Computed values

crystal & space group & method & nearest neighbours (N–N) [Å] & nearest neighbours (Hg–Br) [Å] \\
\hline
HgN₂Br₂ & C2/m & r2SCAN+rVV10 & 1.09 & 2.49 \\